First-principles data

CaF2 [Fm-3m], interstitial H, charge +1, D2h symmetry by HSE06 at r2SCAN's lattice -> mean separation of the defect's hydrogen atom from 2 neighbouring fluorine atoms 1.118 angstrom, H...F separation between the hydrogen of the defect and the closest acceptor it points towards 1.119 angstrom